Simulation summary

Formula	Case	Method	Remark	IR intensity per cell with the field normal to the surface [km/mol]
amorphous SiO2 with 4.1 OH/nm²	band of the scissor of CH2 bonded to C and N (mixed with the antisymmetric deformation of CH3 bonded to C; antisymmetric deformation of CH3 bonded to N; one mode per cell) at the reacting site before the step (O)2Hf(NEtMe)2* + H2O → (O)2Hf(NEtMe)(OH)* + HNEtMe (earlier: Hf(NEtMe)4 binds at O-H and loses NEtMe as HNEtMe, then the grafted group loses NEtMe as HNEtMe to another O-H), 1.5 nm² cell	DFT-PBEsol	not checked against measurements; one small patch, and a learned potential made the glass	0.7